Simulation summary

* a free-standing (001) film of 6 cation layers cut from tetragonal (P42/nmc) HfO2, indexed on a 3.6 × 3.6 × 5.2 Å cell, with 1 HCl taken up on each face per 25 Å² cell: r2SCAN on r2SCAN+rVV10 geometries (remark: not checked against measurements; the film left that phase as it relaxed, and what it became depends on the search) surface excess energy per unit area relative to the parent crystal and gaseous HCl at 0 K, averaged over both sides 0.205 J/m², formation energy relative to monoclinic P21/c bulk and gas-phase HCl at 0 K 201.8 meV per cation, binding energy per adsorbed HCl relative to the pristine film (negative for favorable binding) -2.031 eV